Computed values

Compound, Space group, Functional, Remark, Energy of mixing from La4TeSe3At4 and Y4TeSe3At4 in the Cm structure [meV/atom]
At4La2Se3TeY2, Cm, optB86b-vdW, doubtful: it includes the strain energy of another functional's geometry, 9.942